First-principles data

Compound  Case  Functional  Result
the first transition state in the aqueous cleavage of the Si-O bond of Si(CH3)(OH)2-OSiH3 (a cluster model of a low-k organosilicate) by water (helped by acetic acid)  3 further explicit waters, etchant at 1 mol/L, associative path; at this point: Si-O forms  ωB97M-V/SMD//B3LYP-D4  Si-O Wiberg bond order (bond to the leaving group) 0.59; intrinsic atomic orbital charge on the central Si 1.79 e; intrinsic atomic orbital charge on the leaving O -1.00 e; Si-O Wiberg bond order (forming bond) 0.20
the intermediate in the aqueous cleavage of the Si-O bond of Si(OH)2-O in the ring Si(OH)2O(SiH2O)2 (a cluster model of strained SiO2) by F⁻ with NH4⁺  3 further explicit waters, etchant at 1 mol/L, its parts already together, associative path; at this point: adduct  ωB97M-V/SMD//B3LYP-D4  Si-O Wiberg bond order (bond to the leaving group) 0.50; intrinsic atomic orbital charge on the central Si 1.90 e; intrinsic atomic orbital charge on the leaving O -1.03 e; Si-F Wiberg bond order (new bond) 0.49